- magnesium lead tin sulfide (MgPb₂SnS₄) (#12): DFT (LDA) (remark: doubtful: the gap is so narrow that the bands may be inverted) hole effective mass m_h* harmonically averaged over directions 0.220 m_0
- Sr₃Ca₃As₄P₂ (#189): HISS+SOC hole effective mass m_h* harmonically averaged over directions 0.504 m_0, ΔH_mix relative to Ca₃As₂P (P6̄2m) and Sr₃As₂P (P6̄2m) 9.714 meV/atom
- rubidium lithium selenide (RbLiSe) (#187): WC (remark: doubtful) hole effective mass m_h* harmonically averaged over directions 0.993 m_0
- Be2LiGaSe4 (I-42m): DFT (LDA) hole effective mass m_h* harmonically averaged over directions 0.398 m_0